When gaseous SbH2Me (name: dihydrido(methyl)antimony) is calculated with binary-encounter-Bethe (BEB) theory on Hartree-Fock orbitals with an ωB97M-V threshold (remark: not checked against measurements), the total ionisation cross section σ_ion for 70 eV electrons is 8.49 Å², the total ionisation cross section σ_ion for 100 eV electrons is 7.88 Å², the total ionisation cross section σ_ion for 200 eV electrons is 5.83 Å², the total ionisation cross section σ_ion for 500 eV electrons is 3.24 Å² and the total ionisation cross section σ_ion for 1000 eV electrons is 1.92 Å².
We ran binary-encounter-Bethe (BEB) theory on Hartree-Fock orbitals with an ωB97M-V threshold on gaseous V(vinyl)Cl3 (name: trichloro(vinyl)vanadium) (remark: not checked against measurements; its ionization threshold is unsure; Hartree-Fock's electronic state may differ from DFT's) and found that its total ionisation cross section σ_ion for 70 eV electrons is 16.2 Å², its total ionisation cross section σ_ion for 100 eV electrons is 15.8 Å², its total ionisation cross section σ_ion for 200 eV electrons is 12.6 Å², its total ionisation cross section σ_ion for 500 eV electrons is 7.42 Å² and its total ionisation cross section σ_ion for 1000 eV electrons is 4.51 Å².
When gaseous TiCl2(OtBu) (name: (tert-butoxo)dichlorotitanium) is calculated with binary-encounter-Bethe (BEB) theory on Hartree-Fock orbitals with an ωB97M-V threshold (remark: not checked against measurements; Hartree-Fock's electronic state may differ from DFT's), the total ionisation cross section σ_ion for 70 eV electrons is 21.0 Å², the total ionisation cross section σ_ion for 100 eV electrons is 20.6 Å², the total ionisation cross section σ_ion for 200 eV electrons is 16.5 Å², the total ionisation cross section σ_ion for 500 eV electrons is 9.75 Å² and the total ionisation cross section σ_ion for 1000 eV electrons is 5.93 Å².
When gaseous Hmmp (name: 1-methoxy-2-methyl-2-propanol) is calculated with binary-encounter-Bethe (BEB) theory on Hartree-Fock orbitals with an ωB97M-V threshold (remark: not checked against measurements), the total ionisation cross section σ_ion for 70 eV electrons is 15.7 Å², the total ionisation cross section σ_ion for 100 eV electrons is 15.7 Å², the total ionisation cross section σ_ion for 200 eV electrons is 12.9 Å², the total ionisation cross section σ_ion for 500 eV electrons is 7.74 Å² and the total ionisation cross section σ_ion for 1000 eV electrons is 4.74 Å².